cubic cobalt silicide (CoSi2) in No. 225, freestanding (110) thin film (t = 0.75 nm), slab of 4 atomic layers, ordered F adlayer (5 atoms/nm²) on the top surface by PBEsol on rescaled r2SCAN geometries (remark: not checked against measurements) -> adsorption energy per F atom relative to ½ F2 (negative = bound, no ZPE) -3.74 eV
NbAs in I41md, free-standing 1.77 nm thick (001) film, 12 atomic layers, unlike faces with the top one Nb-terminated, with 8.3 F atoms/nm² adsorbed in an ordered layer on the top face by PBEsol on rescaled r2SCAN geometries (remark: not checked against measurements) -> adsorption energy per F atom relative to ½ F2 (negative = bound, no ZPE) -4.55 eV
Ir in Fm-3m, free-standing 1.78 nm thick (111) film, 8 atomic layers, with 7.8 F atoms/nm² adsorbed in an ordered layer on the top face by RPBE on rescaled r2SCAN geometries (remark: not checked against measurements) -> adsorption energy per F atom relative to ½ F2 (negative = bound, no ZPE) -2.13 eV
orthorhombic titanium silicide (TiSi2) in No. 70, freestanding (001) thin film (t = 0.64 nm), a < b < c setting, 3 atomic planes, ordered F adatoms on the top face, coverage 5.1 nm⁻² by PBEsol on rescaled r2SCAN geometries (remark: not checked against measurements) -> adsorption energy per F atom relative to ½ F2 (negative = bound, no ZPE) -4.38 eV
cubic Rh in No. 225, freestanding (111) thin film (t = 0.66 nm), slab of 3 atomic layers, ordered F adlayer (8 atoms/nm²) on the top surface by PBEsol on rescaled r2SCAN geometries (remark: not checked against measurements) -> adsorption energy per F atom relative to ½ F2 (negative = bound, no ZPE) -2.51 eV
cubic Cu in No. 225, freestanding (111) thin film (t = 3.1 nm), slab of 15 atomic layers, ordered F adlayer (9 atoms/nm²) on the top surface by PBEsol on rescaled r2SCAN geometries (remark: not checked against measurements) -> adsorption energy per F atom relative to ½ F2 (negative = bound, no ZPE) -2.70 eV
cubic Al-Sc compound Al3Sc in No. 221, freestanding (100) thin film (t = 1.02 nm), 5 atomic layers thick, Al-terminated top and bottom, top side covered with 6 ordered F adatoms per nm² by r2SCAN meta-GGA (remark: not checked against measurements) -> adsorption energy per F atom relative to ½ F2 (negative = bound, no ZPE) -4.41 eV